Crystal & Symmetry & System & Theory & Result \\
\hline
Cu3 Hf1 Ni2 & P6/mmm, No. 191 & - & DFT (r2SCAN) & density of states within about 0.4 eV of the Fermi level 0.528 states/eV per atom \\
Ag1 Au1 O4 Pd2 & P2/m, No. 10 & - & hybrid DFT (HSE06) & calculated widest gap near the Fermi level 0.588 eV; calculated gap between filled and empty levels 0.588 eV \\
Ge1 Si1 V1 & P3112, No. 151 & - & RPA@r2SCAN & formation energy -0.26 eV per atom \\
Ag2 Ge1 Mg1 Te4 (100) surface & I-42m, No. 121 & slab thickness = 6.3 Å & DFT (r2SCAN) & electron affinity 3.97 eV \\